First-principles data

transition-state theory on r²SCAN+rVV10 (no better than guessing on published processes) run on bare TiN(100) versus methylated amorphous SiO2 (a model of SiOCH), with 2.8 Si-CH3 and 1.4 OH per nm², initial uptake of bis(ethylcyclopentadienyl)ruthenium after the inhibitor butylphosphonic acid (100 Pa; a layer with a one-molecule gap in each cell wherever it stays, which leaves SiOCH with none), precursor pressure at the surface 10 Pa (remark: this method missed its lab check on sticking probabilities; first steps on ideal surfaces, not a film's selectivity; one patch of a glass that a learned potential made; the limits are for a further step that takes 1 s or no time; the slab may have a lower form; this approach missed its lab check on selectivity; uptake on SiOCH may be too high; uptake on TiN(100) may be too low) finished: lower bound of log10 of the TiN(100)-to-SiOCH uptake-rate ratio at 150 °C = -58.3, upper end of the estimated range of log10 of the TiN(100)-to-SiOCH uptake rate ratio at 150 °C = -54.4